Simulation summary

## RbTiCl$_{3}$ (P$\bar{6}$m2)
GGA-PBE results
volume: 27.0 Å³ per atom

## cotunnite-type MnF$_{2}$ (Pnma)
r²SCAN+U results
density: 4.75 g/cm³
energy above competing phases: 57 meV/atom
experimental value: MnF2 (rutile, P42/mnm): density = 3.97 g/cm³ (X-ray density from lattice constants, X-ray diffraction)